Simulation summary

Within r2SCAN meta-GGA, CrMo4 (R-3m) is found to have a density of 9.742 g/cm³, a mean distance to the nearest neighbour of 2.669 Å, a lattice constant a of 4.383 Å, a lattice constant c of 13.40 Å and a mean distance from the Cr site to its 8 nearest neighbours of 2.677 Å.